IrRuLaBa3O9 in P6_3mc was studied in DFT (r2SCAN), where its quadrupole coupling size (Ru) equals 13.9 MHz and its highest NQR line (Ru) equals 4.15 MHz.
PaGaCl5 in C2/c was studied in r2SCAN+rVV10, where its mean Bader charge (Ga) equals 0.80 e, its mean Bader charge (Pa) equals 2.49 e and its mean Bader charge (Cl) equals -0.66 e.
GaScY2O in P4/mmm was studied in DFT (r2SCAN), where its quadrupole coupling size (O) equals 0.495 MHz and its highest NQR line (O) equals 0.149 MHz.
GaCu6Ge in Pmm2 was studied in DFT (r2SCAN), where its elastic constant (C11) equals 246 GPa, its elastic constant (C12) equals 103 GPa, its elastic constant (C13) equals 105 GPa, its elastic constant (C22) equals 212 GPa, its elastic constant (C23) equals 118 GPa and its elastic constant (C33) equals 211 GPa.
Al2CaB28 in P1 was studied in DFT (r2SCAN), where its bulk modulus equals 193 GPa.
Ga3Cu2Sc2 in Cmcm was studied in DFT (r2SCAN), where its field gradient Vzz (Cu) equals -2.65 ×10²¹ V/m², its field gradient's asymmetry (Cu) equals 0.15, its quadrupole coupling size (Cu) equals 14.1 MHz and its highest NQR line (Cu) equals 7.07 MHz.
MgCs2GeO4 in Pc was studied in DFT (r2SCAN), where its energy above hull equals 0.0 meV/atom, its cohesive energy equals 4.46 eV/atom and its density equals 4.82 g/cm³.
tin(IV) oxide in Pbcn was studied in GW (G0W0 from r2SCAN), where its theoretical least direct gap equals 3.47 eV, its quasiparticle weight at valence top equals 0.77, its quasiparticle weight at conduction bottom equals 0.84, its theoretical band gap with spin-orbit coupling equals 3.48 eV and its theoretical least direct gap with spin-orbit coupling equals 3.48 eV. Measurements on SnO2 (tetragonal, P42/mnm) find a band gap of 3.6 eV.